vitreous Hf₂Si₂O₅N₂, one triplet O2 molecule, at one cell's bottleneck, in a ring of 2 Hf, 4 Si, 2 N and 4 O atoms, centred 1.84 Å from the nearest atom of the undisturbed glass, closest contact O to O 2.32 Å / r2SCAN+rVV10 (remark: not checked against measurements; a learned potential made the glass; the search can miss sites where the gas takes an electron or reacts; for the intact gas, which may also react with the glass; the gas is partly an ion, which semilocal DFT favours; some of the gas's spin passes to the glass) / energy barrier for diffusion along the easiest path through the glass (highest point minus lowest-energy site): 2.37 eV
NiSi2 [Fm-3m], dissolved Mo, rich limits set by the pure elements or spontaneous vacancies, ignoring other compounds / DFT-r2SCAN (remark: this method missed its lab check; this route is in doubt) / equilibrium activation energy Q for diffusion via Ni vacancies in the Ni-rich limit, measured from its lowest-energy site: 5.64 eV / equilibrium Ea for Ni-vacancy-assisted diffusion from the ground-state site, Si-rich: 4.97 eV
amorphous In-Zn oxide (In:Zn = 5:1), Zn atom (bonded to 5 O at 1.98 to 2.49 Å), defect-free, quenched sample 7 / DFT-r2SCAN (remark: such values missed their lab check; a learned potential made the glass) / ⁶⁷Zn quadrupole coupling C_Q (eQV_zz/h): -16.7 MHz / asymmetry ηQ of the quadrupole coupling tensor: 0.30
reaction Hf(CH3)2(Cp)* → Hf(CH3)2* + (Cp)* on Hf/N-terminated HfN(100) / rev-vdW-DF2 (remark: this method missed its lab check; a much lower path may exist; no saddle, and the path may rise further) / proposed-path barrier height above the adsorbed initial state: 2.06 eV
product complex of the gas-phase abstraction Ti(N(CH3)2)2Cl2 + OH → Ti(CH3NCH2)(N(CH3)2)Cl2 + H2O, S = 1/2 / PW6B95-D3(BJ)//ωB97X-D3(BJ) (remark: not checked against measurements) / enthalpy relative to the separated reactants at 298 K: -243.0 kJ/mol
H₃PO₄-assisted hydrolysis of the Si–N bond in SiH(NH₂)₂-NHSiH₃ (a cluster model of H-rich nitride or polysilazane) in aqueous solution, 1 M etchant, 3 more waters treated explicitly, associative channel / ωB97M-V/SMD//B3LYP-D4 (remark: this method missed its lab check; the change with temperature is unreliable; probably overstates the barrier, as another protonated group would leave first; another of the molecules may react from a side branch more easily; ωB97M-V's Si-N barriers are far below those from measured etch rates) / effective activation Gibbs energy at 80 °C (maximum rise above the lowest preceding minimum, reactants included): 54.0 kJ/mol / lg(k/s⁻¹) per bond from Eyring theory at 80 °C and c(etchant) = 1 mol/L: 4.9 / effective activation Gibbs energy at 160 °C (maximum rise above the lowest preceding minimum, reactants included): 57.1 kJ/mol / lg(k/s⁻¹) per bond from Eyring theory at 160 °C and c(etchant) = 1 mol/L: 6.1
gas-phase reaction B(CH₃)₃ + N₂H₄ → B(CH₃)₂(NHNH₂) + CH₄ / r2SCAN-D4//ωB97X-D3(BJ) (remark: the same calculation in ωB97M-V missed its lab check on activation energies) / activation enthalpy at 298 K relative to the separated reactants on the singlet surface: 67.8 kJ/mol
clean bixbyite Sc₂O₃(111), reaction Sc(OCH3)2* + CH3OH(g) → Sc(OCH3)3* + H* (on O) at a top Sc atom (originally bonded to 5 O), 1.67 nm² surface cell / rev-vdW-DF2//r2SCAN+rVV10 (remark: not checked against measurements; a state may be metastable) / ligand uptake energy (negative = exothermic): -1.09 eV
Br loss from SiBrN(CH₃)₂* to give SiN(CH₃)₂* and Br* on the Si-terminated (210) facet of HfSi (axis convention b < c < a) / RPBE//rev-vdW-DF2 / intrinsic activation energy of the surface step, from the adsorbed reactant: 0.06 eV
monoclinic ZrO₂, vanadium-on-Zr substitution, N↑ − N↓ equivalent to 0 μB at q = +1 and 1 μB at q = 0 / DD-r2SCAN / mass-weighted lattice relaxation ΔQ between the +1 and 0 charge states: 2.51 amu^½ Å / peak atomic displacement for the +1/0 charge-state pair: 0.32 Å
amorphous phase of In-Ga-Zn-O with 3:1:2 cation stoichiometry, In atom (bonded to 5 O; to 6 O without the defect; 3.93 Å from the defect) at an O vacancy holding two H (charge +2; as one H on metal and a hydroxyl; the missing O was bonded to 1 In and 2 Zn; nearest metals Zn at 1.9 Å, Zn at 2.0 Å, In at 2.1 Å, In at 3.3 Å and Ga at 3.4 Å) / DFT-r2SCAN (remark: such values missed their lab check, which had only other elements; a learned potential made the glass) / indium-115 quadrupolar coupling C_Q: 269 MHz / asymmetry ηQ of the quadrupole coupling tensor: 0.29
the reaction AlH3(N(CH3)3)* → AlH2(N(CH3)3)* + H* on Mo(110) precovered with 10.7 F per nm², 1.12 nm² cell / optB88-vdW//rev-vdW-DF2 (remark: the same calculation in rev-vdW-DF2 missed its lab check on clean surfaces' barriers; the layer rearranges into a higher form than its reference, and a lower one may exist; an adsorbed state may be short-lived; it may split as it lands; the layer has a lower arrangement that the search missed) / intrinsic activation energy of the surface step, from the adsorbed reactant: 0.13 eV
OH-terminated α-cristobalite SiO₂(101) with 4.9 single Si-OH groups per nm², band of the Zn-O stretch of O bonded to Hf and Zn (the higher in wavenumber of 2 such; one mode per cell) at the reacting site after the step Hf-O-H* + ZnEt2 → Hf-O-ZnEt* + C2H6 (earlier: HfCl4 binds at O-H and loses Cl as HCl, then H2O replaces the grafted group's Cl with OH, releasing HCl (three times)), cell area 1.6 nm² / r2SCAN+rVV10 (remark: the product may have lower forms; less sure, as it couples to atoms that were held) / contribution of the assigned motion to the band: 42 %
beta-Ga₂O₃, nearest-neighbor Sn_Ga–Fe_Ga pair, lowest formation energy configuration for each q / DFT-r2SCAN (remark: the supercell may bias an open shell's anisotropy; not checked against measurements) / strain derivative of the formation energy in charge state 0 under tensile biaxial strain in the (001) plane: -190 meV/% / strain derivative of the defect formation energy under uniaxial tension along [100], charge state 0: -30 meV/%
cubic diamond (C), Pd_C, spin-1/2 defect with charge +1 in a roughly C_3v configuration / r2SCAN on HSE06 geometries / net spin magnetization summed over all C sites: 0.81 electrons / net spin magnetization summed over all Pd sites: 0.20 electrons
dissociation step *RhCl(PF₃)₂ → *RhCl(PF₃) + *PF₃ on Al/Rh(211) with 5.6 Al atoms per nm² already on the surface, surface cell area 1.78 nm² / RPBE//rev-vdW-DF2 (remark: an adsorbed state may be short-lived; it may split as it lands) / intrinsic activation energy of the surface step, from the adsorbed reactant: 0.51 eV
(Bi, Li) co-doped SrZrO₃ perovskite (1 Bi and 1 Li on Sr sites per 8 f.u.), unstressed, most stable arrangement identified, Pm space group, pseudo-cubic notation with a ≤ b ≤ c / r2SCAN+rVV10 (remark: not checked against measurements; another form of the cell is lower in this method; includes local shifts around the defects) / average polar displacement of Zr along a: 0.000 Å / average polar shift of Zr in the b direction: 0.035 Å / mean Zr polar displacement along the c axis: 0.033 Å
an O vacancy holding one H in amorphous In-Sn-Zn oxide (In:Sn:Zn = 4:1:1), mean over sites, Fermi level at the conduction band minimum, against ½O2 and ½H2 / DFT-HSE06 (remark: a learned potential made the glass; not checked against measurements) / charged-state formation energy (q = +1): 2.48 eV
monoclinic P21/c Hf₀.₅Zr₀.₅O₂ with 3.12% anion-site N doping and 1.56% of O sites vacant for charge compensation, epitaxially strained to the (111) plane of the polar phase at +2% biaxial strain, in its own lowest-energy orientation, single Hf₁₆Zr₁₆O₆₁N₂ SQS / DFT-PBEsol (remark: not checked against measurements) / shortest lattice parameter of the pseudocubic cell: 4.954 Å / intermediate pseudocubic lattice constant: 5.115 Å / longest pseudocubic lattice parameter: 5.318 Å
a bilayer of GaSe-type Ga2SSe (S-Ga-Ga-Se from the bottom) on GaS in AbbA CaaC stacking, sites lettered from the bottom, anions in capitals, strained to a common lattice / optB86b-vdW (remark: not checked against measurements) / computed electronic band gap: 1.93 eV
gas-phase ligand exchange via proton transfer HfI₄ + (CH₃)₂NNH₂ → Hf(CH₃N(CH₃)NH)I3 + HI / PW6B95-D3(BJ)//ωB97X-D3(BJ) (remark: the same calculation in ωB97M-V missed its lab check on activation energies) / enthalpy change at 298 K from the separated reactants to the singlet activated complex of step 2 of 2: -4.7 kJ/mol
a proton bound to O at the head-to-tail 90° domain wall on (101) in tetragonal PbTiO3, charge +1, defect at (0, 0.5, 0.5) of the non-polar parent's cell, one defect per 89 Å² of wall / r2SCAN+rVV10 / minimum H bond length at the lowest-energy domain-wall site: 0.97 Å / H Bader charge at the energetically favoured wall site: 0.55 e / smallest H bond length, lower-energy domain: 0.97 Å / Bader charge on H in the energetically favoured domain: 0.54 e
hydroxylated, reconstructed tetragonal SrTiO₃(001) with a SrO termination, twofold Sr-bridging OH and lattice OH, following replacement of 6.6 OH per nm² by Cl, 1.21 nm² surface cell / r2SCAN+rVV10 (remark: a rebuilt layer, which a real surface needn't reach) / mean Bader charge of added Cl bonded to 2 Sr: -0.81 e / ⟨d(Cl–Sr)⟩ for added Cl bonded to 2 Sr: 2.813 Å
HfO₂(001) (monoclinic, clean surface), ordered monolayer of the carboxylic acid C13H23F3O2 (R-COOH → RCOO* + H*, R = 12,12,12-trifluorododecyl, H* on a surface anion), coverage 3.79 molecules nm⁻², 1 per surface cell / rev-vdW-DF2 (remark: includes a rearrangement of the surface) / number of gauche defects in the tails: 0 per cell / mean number of adsorbate–substrate bonds: 3 per molecule / avg. bond length, adsorbate O to substrate Hf: 2.34 Å